[DFT-r2SCAN] amorphous In-Ga-Zn-O (In:Ga:Zn = 2:3:1), Ga atom (bonded to 4 O; 3.38 Å from the defect) at interstitial H (charge +1; as a hydroxyl; nearest metals Ga at 2.5 Å, In at 2.6 Å, Ga at 2.7 Å, In at 2.9 Å and Ga at 2.9 Å) (remark: such values missed their lab check; a learned potential made the glass; the sign means little, as η is near 1): ⁷¹Ga quadrupole coupling constant (C_Q) = 12.6 MHz, asymmetry parameter of the nuclear quadrupole interaction = 0.98
[DFT-r2SCAN] a-InGaO (In:Ga = 1:5), Ga atom (bonded to 6 O; to 5 O without the defect; 2.62 Å from the defect) at interstitial H (charge +1; as a hydroxyl; nearest metals Ga at 2.3 Å, Ga at 2.5 Å, Ga at 2.6 Å, Ga at 3.0 Å and Ga at 3.2 Å) (remark: such values missed their lab check; a learned potential made the glass): ⁷¹Ga quadrupole coupling constant (C_Q) = 15.1 MHz, asymmetry parameter of the nuclear quadrupole interaction = 0.77